crystal; case; method; remark; O 1s BE shift (initial state only) vs. mean O BE of the defect-free film [eV]; change in the atom's initial-state O 1s binding energy on introducing the defect [eV]
low-density non-crystalline InGaZnO₄ (mass density 4.75 g/cm³); "O atom (bonded to 1 In and 2 Zn; 3.76 Å from the defect) at an O vacancy (charge +2; the missing O was bonded to 2 Ga and 1 Zn; nearest metals Ga at 2.5 Å, Ga at 2.9 Å, Zn at 3.0 Å, Ga at 3.6 Å and In at 3.8 Å)"; DFT-r2SCAN; "not checked against measurements; a learned potential made the glass; without the cell's charged background, about 0.2 eV higher per unit of positive charge; with the core hole its sign may differ"; -0.59; 0.28